| Compound | Symmetry | Theory | Remark | Magnetization M [μB per atom] |
|---|---|---|---|---|
| TiW2 | P-3m1 | r2SCAN | the magnetic order is undecided | 0.00 |
| AgBiO2 | P21/m | r2SCAN | - | 0.00 |
| monoclinic HgRh$_{15}$Mn$_{16}$Si$_{16}$ | Cm, no. 8 | r2SCAN | - | 1.27 |
| tetragonal Al$_3$AgP$_2$Te$_2$ | P$\bar{4}$m2, no. 115 | r2SCAN+rVV10 | - | 0.00 |
| orthorhombic Ga$_5$ZnIr$_6$ | Immm, no. 71 | r2SCAN | - | 0.00 |
| rhombohedral VMn$_7$Li$_{16}$Te$_8$O$_{48}$ | R3, no. 146 | r2SCAN+U | - | 0.28 |
| tetragonal Nb$_5$Ge$_3$ | I4/mcm, no. 140 | r2SCAN | - | 0.00 |
| ilmenite-type magnesium titanate | - | PBEsol | - | 0.00 |